Simulation summary

Within DFT-r2SCAN, the ZB gallium arsenide(110) surface (6.0 Å film) is found to have an ionization potential of 5.21 eV. In the lab, the (110) surface of GaAs (F-43m) shows an ionisation energy of 5.49 eV ((110) face, photothreshold).

The (110) surface of BaSrF2Cl2 (Imma) (6.5 Å film) was studied in revTPSS (remark: doubtful: it includes the strain energy of another functional's geometry), where its surface energy equals 0.44 J/m².

VPtNi (#44) was studied in PET-OMat-S (machine-learned potential), where its minimum optical phonon frequency ω_min at the Γ point (imaginary modes negative) equals 140.2 cm⁻¹.

The Vac_Ta⁰ defect in Ta6CN2 (#162) (27-atom cell) was studied in DFT-PBEsol, where its electronic density of states near the Fermi level (within about 0.4 eV) equals 0.373 states/eV per atom.

The Vac_Mn⁰ defect (4-fold site) in Mn2CoCuSb2 (#160) (24-atom cell) was studied in DFT-PBEsol, where its electronic density of states near the Fermi level (within about 0.4 eV) equals 0.449 states/eV per atom, its spin polarization near the Fermi level equals 45.24 %, its total spin magnetic moment of the cell equals 25.39 μ_B and its largest on-site spin moment equals 3.631 μ_B.

Within DFT-r2SCAN, the ε-titanium monoxide(10-10) surface (7.1 Å film) is found to have a workfunction of 3.71 eV. When TiO (phase not stated) is measured, the work function is 4.7 eV (photoemission spectroscopy).

Within DFT-r2SCAN, the Vac_La⁰ defect in CaCu5-type lanthanum pentanickel (36-atom cell, La-rich) (remark: doubtful) is found to have a ΔEf of 4.41 eV.

AlGa3As3Sb (#25) was studied in GFN1-xTB (tight binding), where its bulk modulus K equals 59 GPa.

Within DFT-r2SCAN, the Sb_Ge defect (site 1 of 3) in SiGe (#156) (1 in 12) (remark: doubtful: it includes the strain energy of another functional's geometry) is found to have a substitution energy E_sub of 1.07 eV.

Within r2SCAN+D3(BJ), a sheet of ZnPS3 (C2/m) (1 layer) is found to have a CBM depth below vacuum of 3.52 eV.

Within PET-OMat-S (machine-learned potential), the Vac_Cu⁰ defect in CoCuSi4 (#166) (24-atom cell, from the pure elements) is found to have a ΔEf of 0.69 eV.

A sheet of 3R-niobium disulfide (2 layers) was studied in DFT (LDA), where its workfunction equals 6.33 eV.